Task: estimate the r2SCAN+rVV10 result for a tetragonal P4mm BaTiO₃(001) ferroelectric capacitor with Ir(001) electrodes under short-circuit boundary conditions (17 cation planes thick, ending in TiO2, fcc Ir strained to fit the film, abrupt single-domain model, at the interface that the polarization points away from) (remark: not checked against measurements).
Answer: O(film)–Ir(electrode) contacts per unit interface area 12.7 per nm², shortest O(film)–Ir(electrode) distance 2.04 Å, mean interfacial bond length between film O and electrode Ir 2.04 Å, Ti(film)–Ir(electrode) contacts per unit interface area 25.4 per nm², shortest Ti(film)–Ir(electrode) distance 2.85 Å and mean interfacial bond length between film Ti and electrode Ir 2.85 Å